Calculated properties

Formula  Symmetry  System  Functional  Remark  Result
product complex of the gas-phase abstraction Rh(MeCp)(chd) + O → Rh(cyclo[C(CH2)CHCHCHCH])(chd) + OH  -  triplet; chd: 1,3-cyclohexadiene  PBE0-D3(BJ)//ωB97X-D3(BJ)  not checked against measurements  enthalpy at 298 K relative to the separated reactants -193.0 kJ/mol
SiO2 on Si0.5Ge0.5(001) coherently strained to Si  -  Si dangling bond (backed by two Si and one Ge, a model of the Pb1 centre) near the interface, 1.0 Å into the Si0.5Ge0.5 from interface 1, total charge 0, reaction: Si• + HF → Si-F + H  HISS + transition-state theory with a kT/h prefactor  one path at one site in one model; a route with other bond changes is lower; the released atom ends up bonded, not free; not checked against measurements  log10 of the zero-point-corrected forward rate per second (at 125 °C) -10.0; log10 of the zero-point-corrected forward rate per second (at 400 °C) -0.4; log10 of the zero-point-corrected reverse rate per second (at 125 °C) -7.0; log10 of the zero-point-corrected reverse rate per second (at 400 °C) 1.4
reaction Cu(hfac)(cod)* → Cu(cyclo[CH2CH2CHCHCH2CHCHCH])(hfac)* + H* on Al/Cu-terminated θ-CuAl2(101)  -  cod: 1,5-cyclooctadiene, hfac: hexafluoroacetylacetonate  optB88-vdW//rev-vdW-DF2  this method puts whole depositions too far uphill; a bond is so stretched that an adsorbate may be little more than its pieces  reaction energy (each species adsorbed separately) 0.12 eV
α-cristobalite SiO2(101) with a single-silanol density of 4.9 nm⁻²  -  band of the Si-O stretch of OH bonded to Hf and Si (one mode per cell) at the reacting site before the step O-HfCl3* + MeNH2 → O-HfCl2(NHMe)* + HCl (earlier: HfCl4 binds at O-H and loses Cl as HCl), 1.6 nm² cell  r2SCAN+rVV10  -  mean length of the stretching bonds 1.675 Å; Cartesian force constant between the bond's two atoms (along the bond) 18.7 eV/Å²
ZrHfO4  Pc, no. 7  Va_{O}–Ga_{Hf} pair, polar orthorhombic phase, Hf and Zr in alternate (001) planes, charge +2, spin 1/2, on the O site with 2 Hf and 1 Zr at a mean 2.11 Å, about C1 symmetry, nucleus: Ga with 5 O at 1.88 to 2.12 Å, part of the defect, 2.01 Å from the atom with the most spin  PBEsol on HSE06 geometries  the sign means little, as η is near 1  quadrupole coupling eQVzz/h of ⁶⁹Ga 15.9 MHz
aqueous reaction H14N6Si4 (SMILES N[Si]1(N)N[SiH2]N[SiH2]N[SiH2]N1) + H2O → Si(OH)(NH2)2(NHSiH2NHSiH2NHSiH2NH2)  -  undissociated molecules at 1 mol/L in pure water, no explicit solvent  PBE0-D3(BJ)/SMD//B3LYP-D4  checked against only a few measurements  Gibbs energy of reaction at 25 °C -22.6 kJ/mol
the aqueous cleavage of the Si-H bond of Si(OSiH3)(SiH3)2-H (a cluster model of silicon's native oxide) by water (helped by NH3)  -  3 further explicit waters, etchant at 1 mol/L, associative path  PBE0-D3(BJ)/SMD//B3LYP-D4  this method missed its lab check  Gibbs energy of the reactant complex relative to the separated reactants (25 °C) 28.6 kJ/mol; Gibbs energy of the first transition state relative to the separated reactants (Si-O forms and H transfer, 25 °C) 44.1 kJ/mol; Gibbs energy of the intermediate relative to the separated reactants (adduct, 25 °C) 38.6 kJ/mol; Gibbs energy of the second transition state relative to the separated reactants (Si-H breaks and H transfer, 25 °C) 56.6 kJ/mol; Gibbs energy of the product complex relative to the separated reactants (25 °C) -57.3 kJ/mol
cassiterite (SnO2)  -  Ag_{Sn} defect, net spin 2 μB at charge -1 and 1 μB at charge -2  HISS  such values missed their lab check  vertical photoionization energy (electron release from charge -2) 1.88 eV; vertical emission energy if radiative (hole capture at charge -2) 2.17 eV
Cu diffusion along the Σ3(111)[1-10] symmetric tilt GB in fcc Rh  -  -  GGA-PBEsol  the same calculation in r2SCAN missed its lab check  energy of the substitutional Cu above the most stable state of Cu there 0.00 eV; energy of the pair of substitutional Cu and a vacancy on Rh sites above the most stable state of Cu there 1.85 eV
amorphous Si52N56H16 (a model of Si-rich SiN:H at 13 at.% H concentration)  -  reaction Si-Si + H2 → Si-H + H-Si of one molecule with one Si-Si bond, at one 2.37 Å bond picked as typical, with the attacked Si bonded to 1 H, 2 N and 1 Si, and the leaving Si to 2 N and 2 Si at angles of 105°, 115° and 124° to the bond, at the transition state  r2SCAN+rVV10  the glass is a bond-switching model; other bonds change too; the highest of 2 saddles; a higher saddle may lie on the way  Bader charge of the attacked Si 2.44 e; Bader charge of the leaving Si 1.60 e; Bader charge of the molecule's attacking H -0.01 e; Bader charge of the transferred H -0.28 e
H2O + Si(OH)2(CF3)(OSiH3) → SiH3(OH) + Si(OH)3(CF3) (in water)  -  undissociated molecules at 1 mol/L in pure water, no explicit solvent  ωB97M-V/C-PCM//B3LYP-D4  checked against only a few measurements  Gibbs energy of reaction at 25 °C 3.1 kJ/mol
a-HfO2/a-In3GaZn2O8 stack  -  O atom (bonded to 1 H at 0.97 Å, 2 Hf at 2.16 to 2.27 Å and 1 Zn at 2.19 Å; bonded to the added H; 1.0 Å into the amorphous HfO2 from the interface) at an O vacancy with added 2 H (charge +4; 0.7 Å into the amorphous HfO2 from the interface) in a stack  HSE  one small model of the interface; includes a wider rearrangement of the stack; the passivant doesn't stay bonded at the defect  intrinsic-atomic-orbital (IAO) charge of O (ground state) -0.84 e
a shorted capacitor of wurtzite AlN (0001) between Ni-ended NiSi2(001) electrodes  -  8 cation planes thick, fluorite-type NiSi2 strained to fit the film, abrupt single-domain model, polarized from bottom to top, with one N vacancy in the outermost layer at the top interface, one per 75 Å², neutral cell, planes counted from the interface that the polarization points away from  r2SCAN+rVV10  not checked against measurements; an electrode reconstructed  density of states at the Fermi level in cation plane 1 0.0041 per eV per cation; density of states at the Fermi level in cation plane 2 0.00049 per eV per cation; density of states at the Fermi level in cation plane 3 4.9e-05 per eV per cation; density of states at the Fermi level in cation plane 4 1.4e-05 per eV per cation; density of states at the Fermi level in cation plane 5 4.9e-05 per eV per cation; density of states at the Fermi level in cation plane 6 0.00056 per eV per cation
BP on MoSSe (Se-Mo-S from the bottom) in AbA Ba stacking  -  sites lettered from the bottom, anions in capitals, strained to a common lattice  HSE06-D3(BJ) on r2SCAN+rVV10 geometries  not checked against measurements  electrostatic potential step (vacuum above minus below) -694.2 mV
monoclinic HfO2  P21/c  Sn on Hf's site next to interstitial N, charge 0, spin 1/2, about C1 symmetry, nucleus: Hf with 6 O at 2.03 to 2.23 Å and 1 N at 2.41 Å, 2.41 Å from the atom with the most spin  HSE  the isotropic part lacks core polarization  principal ¹⁷⁷Hf hyperfine value (smallest in size) 34.8 MHz; principal ¹⁷⁷Hf hyperfine value (middle in size) 35.0 MHz; principal ¹⁷⁷Hf hyperfine value (largest in size) 51.3 MHz
wurtzite GaN  P63mc  Ge on Ga's site next to Mn on Ga's site, in its lowest form at each charge  HSE  not checked against measurements  transition level above the valence band top at a hydrostatic volume change of -1.5% (+1/0) 1.263 eV; transition level above the valence band top at a hydrostatic volume change of +1.5% (+1/0) 1.173 eV; transition level above the valence band top at +2% biaxial strain in the (001) plane (+1/0) 1.154 eV; transition level above the valence band top at -1% strain under uniaxial stress along [100] in the most favourable orientation (+1/0) 1.173 eV; transition level above the valence band top at +1% strain under uniaxial stress along [100] in the most favourable orientation (+1/0) 1.195 eV
hexagonal wurtzite ZnO having Na on 8.33% of its cation sites and compensating vacancies on 4.17% of its O sites  -  stress-free, one quasi-random Zn44Na4O46 cell, single domain  LDA  not checked against measurements  elastic constant C11 173 GPa; elastic constant C12 107 GPa; elastic constant C13 95 GPa; elastic constant C33 188 GPa; elastic constant C44 31 GPa
Si in place of Hf paired with a vacancy of O at the 180° domain wall on (100) in polar orthorhombic (Pca21) HfO2  -  with the tetragonal pattern reversed and the polar layers in register, charge 0, defect at (0, 0, 0) and (0.25, -0.25, 0.25) of the non-polar parent's cell, 3-fold O site, one defect per 51 Å² of wall  r2SCAN+rVV10  not checked against measurements; the defect partly reverses its neighbours  size of its energy difference between the two domains 0.024 eV
N substituting for O, with extra H, close to the interface of amorphous Al2O3 with bixbyite-type In2O3(001)  -  7.2 Å into the bixbyite In2O3 from interface 1  TASK  one site in one model; the passivant doesn't stay bonded at the defect; includes a wider rearrangement of the stack; an unsure charge correction; its depth differs with its charge; the same calculation in HSE06 missed its lab check  transition level above valence band of bixbyite In2O3 (+5/0) 0.44 eV
N2H4* → NH2NH* + H* on Ir(111) with 2.5 nm⁻² of preadsorbed N,N'-dimethylacetamidinate  -  1.61 nm² cell, Me-amd: N,N'-dimethylacetamidinate  r2SCAN+rVV10//rev-vdW-DF2  not checked against measurements  reaction energy (each species adsorbed separately) -0.33 eV
a-Ga2O3  -  O atom (bonded to 3 Ga; 2.38 Å from the defect) at interstitial H (charge -1; as H on metal; nearest metals Ga at 1.7 Å, Ga at 1.9 Å, Ga at 2.8 Å, Ga at 3.2 Å and Ga at 3.3 Å)  r²SCAN  not checked against measurements; a learned potential made the glass; usually not the lowest form at this charge; without the cell's charged background, about 0.2 eV higher per unit of positive charge; with the core hole its sign may differ  initial-state O 1s binding-energy shift (relative to its element's mean in the defect-free film) 0.18 eV; initial-state O 1s binding-energy shift (relative to the same atom without the defect) -0.32 eV
amorphous Ni60Al15N25  -  melt-quenched, begun with parallel moments  GGA-PBEsol  some light atoms bonded to each other; a learned potential made the glass  typical distance from Al to the nearest Al 2.98 Å; typical distance from Al to the nearest N 1.90 Å; typical distance from Al to the nearest Ni 2.40 Å; typical distance from N to the nearest N 2.91 Å; typical distance from N to the nearest Ni 1.83 Å; typical distance from Ni to the nearest Ni 2.41 Å
amorphous In-Ga-Zn oxide (In:Ga:Zn = 1:2:1)  -  H atom (neighbours Ga at 1.59 Å (which has 4 O); nearest O at 2.64 and 2.69 Å) at an O vacancy holding one H (charge +1; as H on metal; the missing O was bonded to 1 In and 2 Ga; nearest metals Ga at 1.8 Å, In at 2.3 Å, Zn at 2.8 Å, Zn at 2.8 Å and Zn at 3.1 Å)  r²SCAN  such values missed their lab check, which had only other elements; a learned potential made the glass  quadrupole coupling C_Q of ²H 0.067 MHz; field-gradient asymmetry η 0.15
amorphous In-Zn-O with In:Zn = 1:2  -  O atom (of a hydroxyl; neighbours Zn at 2.09 Å (which has 5 O), In at 2.15 Å (5 O), In at 2.16 Å (5 O); H at 0.995 Å; 0.99 Å from the defect) at interstitial H (charge -1; as a hydroxyl; nearest metals Zn at 2.2 Å, Zn at 2.5 Å, Zn at 2.6 Å, In at 2.8 Å and In at 2.9 Å)  LAK on r2SCAN geometries  such values missed their lab check; a learned potential made the glass; it may ionize in a larger cell; metals trap two of the electrons, and in HSE06 such forms are almost never as stable as charge +1  quadrupole coupling C_Q of ¹⁷O -5.30 MHz; field-gradient asymmetry η 0.16
a-In2O3  -  O atom (neighbours In at 2.06 Å (which has 5 O), In at 2.07 Å (5 O), In at 2.07 Å (6 O); 2.51 Å from the defect) at an O vacancy (charge 0; the missing O was bonded to 4 In; nearest metals In at 1.9 Å, In at 2.0 Å, In at 2.4 Å, In at 2.5 Å and In at 3.6 Å)  r2SCAN with half a core hole  such values missed their lab check; a learned potential made the glass; it may ionize in a larger cell  shift of the onset of the O K-edge absorption (relative to the same atom without the defect) -0.21 eV; shift of the centroid of the O K-edge absorption (relative to the same atom without the defect) -0.20 eV
H-terminated Ge(100)-(2×1) (one H per dimer atom)  -  ordered monolayer of the alkene C14H25F3 (Ge-H* + R-CH=CH2 → Ge-CH2CH2R*, R = 12,12,12-trifluorododecyl), 3.13 molecules per nm², 2 per cell  r2SCAN+rVV10 on rev-vdW-DF2 geometries  not checked against measurements  reaction energy per molecule (from the uncoated surface and the gas, negative if favourable) -2.33 eV
In_4 cluster on the clean InP(110) surface  -  lowest form found, unreacted with the surface  GGA-PBEsol  the same calculation in r2SCAN+rVV10 missed its lab check; the flat form isn't level  binding energy per atom against isolated adatoms (positive if bound) 0.32 eV; energy to detach one atom as an isolated adatom 0.49 eV; binding energy per atom against free atoms (positive if bound) 2.45 eV; energy to split into adsorbed clusters of 2 and 2 atoms 0.67 eV
Si0.5Ge0.5(100)-(2×1), with one H on each dimer atom  -  etch step (*GeH)(*Si)2Si(OH) + H2O(g) → (*Si)2Si(OH)2 + *GeH2 (H2O breaking the Si-Ge dimer bond), at the Si that starts bonded to O at 1.66, Si at 2.35, Si at 2.36 and Ge at 2.47 Å, whose 2.47 Å bond breaks, 1.22 nm² cell  r2SCAN+rVV10  one random arrangement of the alloy  zero-point correction to the activation barrier (from the adsorbed state) -0.01 eV
the reaction Ni(dmap)2* → Ni(CH3N(CH3)CHCH(CH3)O)(dmap)* + H* on Ni/Si-terminated NiSi(111) precovered with 1.3 dmap per nm²  -  1.54 nm² cell, dmap: 1-dimethylamino-2-propoxide  harmonic transition-state theory on rev-vdW-DF2  this method missed its lab check on clean surfaces' barriers; may be too fast, as any rise to the separated fragments isn't counted; further bonds break past the saddle  log10 of the forward rate constant in s⁻¹ (200 °C) -2.5; log10 of the forward rate constant in s⁻¹ (300 °C) 0.4; log10 of the forward rate constant in s⁻¹ (400 °C) 2.4; log10 of the reaction probability per collision from the gas (300 °C, if the layer doesn't block it) 0.0
4H-SiC  -  Si_{C}–Al_{Si} pair, 4H polytype, charge +1, on the Si site with 4 C at 1.88 to 1.89 Å and the C site with 4 Si at 1.89 Å  r²SCAN  such values missed their lab check  initial-state C 1s binding-energy shift from the perfect crystal (mean over 2 atoms 2.2 Å from the defect's centre, the lower in value of 2 sorts there) 0.33 eV; initial-state C 1s binding-energy shift from the perfect crystal (one atom 2.2 Å from the defect's centre, the higher in value of 2 sorts there) 0.40 eV; initial-state C 1s binding-energy shift from the perfect crystal (mean over 4 atoms 3.5 Å from the defect's centre, the lower in value of 2 sorts there) 0.27 eV; initial-state C 1s binding-energy shift from the perfect crystal (one atom 3.5 Å from the defect's centre, the higher in value of 2 sorts there) 1.14 eV; initial-state C 1s binding-energy shift from the perfect crystal (one atom 4.3 Å from the defect's centre) 0.58 eV; initial-state C 1s binding-energy shift from the perfect crystal (mean over 2 atoms 4.4 Å from the defect's centre) 0.56 eV
aqueous oxidation of the Si-As bond of SiF3-AsH2 (a cluster model of arsenic-doped silicon) by peracetic acid  -  3 further explicit waters, etchant at 1 mol/L, multistep oxidation  ωB97M-V/C-PCM//B3LYP-D4  this method missed its lab check  Gibbs energy of the reactant complex relative to the separated reactants (25 °C) 35.2 kJ/mol; Gibbs energy of the first transition state relative to the separated reactants (Si-O forms and H transfer, 25 °C) 47.2 kJ/mol; Gibbs energy of the intermediate relative to the separated reactants (adduct, 25 °C) 39.0 kJ/mol; Gibbs energy of the second transition state relative to the separated reactants (As-O forms, Si-As breaks, O-O breaks and H transfer, 25 °C) 74.3 kJ/mol; Gibbs energy of the product complex relative to the separated reactants (25 °C) -372.5 kJ/mol
HfN  Fm-3m, no. 225  Rh diffusion via vacancies, on Hf's site, paired with a vacancy of Hf  PBEsol on r2SCAN geometries  not checked against measurements  solute-vacancy binding energy (positive if they attract) -0.05 eV